Simulation summary

formula & symmetry & system & functional & result \\
\hline
tetragonal NbO$_{4}$Y & I4$_{1}$/a & (001) biaxial strain, ε = +2.4% & PBEsol & energy relative to the unstrained structure 13.80 meV/atom; average in-plane normal stress (+ tensile, − compressive) 7.195 GPa \\
HfI$_{2}$O & Cm & - & HSE06+D3(BJ) & calculated bandgap energy 1.83 eV \\
PbSe$_{2}$Sn & P4/mmm & (001) biaxial strain, ε = -1.6% & r²SCAN & strain perpendicular to the (001) plane 0.329 % \\
Al$_{2}$CuTi$_{3}$ & P3m1 & - & PBEsol & volume per atom 15.6 Å³/atom \\
Ni4TeS3 & Pm & on the lattice of Be4TeS3 & r²SCAN+rVV10 & calculated bandgap energy 0.00 eV \\
FTeY & R$\bar{3}$m & - & PBEsol & calculated minimum direct band gap 0.781 eV \\
Be$_{3}$Hg$_{2}$S$_{6}$Zn & P3m1 & (0001) biaxial strain, ε = -1.2% & sX-LDA & volume per atom 18.0 Å³/atom \\
alpha-Pt$_{2}$Si & - & (100) biaxial strain, ε = -2.4% & PBEsol & mean density of states in a window of roughly ±0.2 eV centred on E$_{F}$ 0.294 states/eV per atom; average Fermi velocity 8.766 10⁵ m/s; energy relative to the unstrained structure 14.13 meV/atom; average in-plane normal stress (+ tensile, − compressive) -6.173 GPa \\
Cd$_{2}$MgSe$_{3}$ & P$\bar{3}$m1 & - & r²SCAN & calculated bandgap energy 0.70 eV \\
AlCu$_{2}$ScSe$_{4}$ & I$\bar{4}$2m & under biaxial strain of +1.5% in the (001) plane, other dimensions fixed & r²SCAN & lowest optical-branch frequency at the BZ center (negative for an imaginary mode) 58.62 cm⁻¹; ε$_{∞}$ (isotropic average) 7.486; directionally averaged long-wavelength refractive index 2.736 \\
Cl$_{2}$SSr$_{2}$ & R$\bar{3}$m & - & PET-OMAD-S+D3(BJ) (machine-learned potential) & E$_{form}$ -2.50 eV/atom \\
AlAsGa$_{3}$Sb$_{3}$ & Pm & - & HSE06 & calculated bandgap energy 0.45 eV \\
orthorhombic B$_{2}$Ru & - & under biaxial strain of +1% in the (010) plane, other dimensions fixed & MGGAC & mean density of states in a window of roughly ±0.2 eV centred on E$_{F}$ 0.184 states/eV per atom \\
SnSi7Ge2 & Cm & - & r²SCAN & volume per atom 21.9 Å³/atom \\
γ-InSe & R3m & +2.25% shear strain between [1-100] and [11-20] & rVV10 & lowest optical-branch frequency at the BZ center (negative for an imaginary mode) 37.47 cm⁻¹ \\
BrS & Aea2 & under 6 GPa & r²SCAN+D3(BJ) & lowest optical-branch frequency at the BZ center (negative for an imaginary mode) 53.97 cm⁻¹ \\